{"formula": "BaPtCdSn2", "sg": "Imm2", "xc": "LDA", "remark": "doubtful: it includes the strain energy of another functional's geometry", "formation energy per atom [eV atom⁻¹]": -0.62}
{"formula": "TiBiTe2", "sg": "P-6m2, hexagonal", "xc": "r²SCAN", "formation energy per atom [eV atom⁻¹]": -0.49}
{"formula": "VFe4AlSn2", "sg": "R-3m, rhombohedral", "xc": "HSE06", "remark": "doubtful: it includes the strain energy of another functional's geometry", "formation energy per atom [eV atom⁻¹]": 0.44}
{"formula": "La6Al3Ga2Ge", "sg": "C2, monoclinic", "xc": "HSE06", "formation energy per atom [eV atom⁻¹]": -0.65}